First-principles data

compound; space group; functional; result
Zr5RhZn4; P4/mmm; PET-OMat-S (machine-learned potential); "C44 38.92 GPa; Hill-averaged Poisson ratio 0.366; longitudinal acoustic velocity (polycrystalline average) 4.595 km/s; S-wave velocity of the polycrystalline material 2.110 km/s; θD from elastic constants 267.7 K"
CaPdBi; F-43m; PBEsol; "C44 20.49 GPa; Hill-averaged Poisson ratio 0.327; longitudinal acoustic velocity (polycrystalline average) 3.528 km/s; S-wave velocity of the polycrystalline material 1.788 km/s; θD from elastic constants 204.0 K"
Hf2FeIn; P4/mmm; MACE-MPA-0 (machine-learned potential); "C44 23.86 GPa; Hill-averaged Poisson ratio 0.368; longitudinal acoustic velocity (polycrystalline average) 3.632 km/s; S-wave velocity of the polycrystalline material 1.660 km/s; θD from elastic constants 210.2 K"
Fe5Rh3; Im-3m; r²SCAN; "C44 126.6 GPa; max. atomic spin moment ms 3.304 μ_B; local orbital moment on the most magnetic species 0.064 μ_B; Hill-averaged Poisson ratio 0.286; longitudinal acoustic velocity (polycrystalline average) 6.152 km/s; S-wave velocity of the polycrystalline material 3.370 km/s"
In4GaNAs4; I-4; PBEsol; "C44 42.59 GPa; Hill-averaged Poisson ratio 0.300; theoretical Vickers hardness (Hv, empirical model) 4.783 GPa; longitudinal acoustic velocity (polycrystalline average) 4.355 km/s; S-wave velocity of the polycrystalline material 2.329 km/s; θD from elastic constants 268.6 K"
NbCu2; P63/mmc; PET-MAD-S 1.6 (machine-learned potential); "C44 71.38 GPa; Hill-averaged Poisson ratio 0.325; longitudinal acoustic velocity (polycrystalline average) 5.655 km/s; S-wave velocity of the polycrystalline material 2.878 km/s; θD from elastic constants 402.2 K"
YScIrNi; F-43m; PBEsol; "C44 48.05 GPa; Hill-averaged Poisson ratio 0.355; longitudinal acoustic velocity (polycrystalline average) 4.522 km/s; S-wave velocity of the polycrystalline material 2.143 km/s; θD from elastic constants 276.7 K"
NiAg2Cu5; R3m; SevenNet-l3i5 (machine-learned potential); "C44 31.30 GPa; Hill-averaged Poisson ratio 0.372"
BaSrTe2; R3m; PET-MAD-S 1.6 (machine-learned potential); "C44 20.39 GPa; Hill-averaged Poisson ratio 0.272; longitudinal acoustic velocity (polycrystalline average) 3.367 km/s; S-wave velocity of the polycrystalline material 1.883 km/s; θD from elastic constants 181.5 K"
Hf2FePtSb2; I-42d; HSE06; "C44 80.34 GPa; Hill-averaged Poisson ratio 0.282; longitudinal acoustic velocity (polycrystalline average) 4.711 km/s; S-wave velocity of the polycrystalline material 2.595 km/s; θD from elastic constants 319.1 K"
Cs2MgCrH6; P-3m1; PBEsol; "C44 6.02 GPa; max. atomic spin moment ms 1.504 μ_B; Hill-averaged Poisson ratio 0.258; longitudinal acoustic velocity (polycrystalline average) 3.175 km/s; S-wave velocity of the polycrystalline material 1.814 km/s; θD from elastic constants 233.8 K"
Y3MnAl3Si2; P-62m; SevenNet-0 (machine-learned potential); "C44 43.53 GPa; highest phonon frequency at q = 0 for the cell used in the calculation 243.1 cm⁻¹; Hill-averaged Poisson ratio 0.310; longitudinal acoustic velocity (polycrystalline average) 5.055 km/s; S-wave velocity of the polycrystalline material 2.652 km/s; θD from elastic constants 329.7 K"
MgLi2SiS4; I-42m; PET-OMat-S (machine-learned potential); "C44 23.75 GPa; Hill-averaged Poisson ratio 0.297; longitudinal acoustic velocity (polycrystalline average) 6.030 km/s; S-wave velocity of the polycrystalline material 3.239 km/s; θD from elastic constants 394.6 K"
Ni12AgSn3; P4/mmm; MACE-MPA-0 (machine-learned potential); "C44 101.8 GPa; Hill-averaged Poisson ratio 0.299"
V3P; I-4; PET-OMat-S (machine-learned potential); "C44 90.06 GPa; Hill-averaged Poisson ratio 0.291; longitudinal acoustic velocity (polycrystalline average) 7.228 km/s; S-wave velocity of the polycrystalline material 3.924 km/s; θD from elastic constants 555.9 K"
BaSr3Sb2O; I4mm; MACE-MPA-0 (machine-learned potential); "C44 20.48 GPa; Hill-averaged Poisson ratio 0.233; longitudinal acoustic velocity (polycrystalline average) 3.831 km/s; S-wave velocity of the polycrystalline material 2.260 km/s; θD from elastic constants 234.5 K"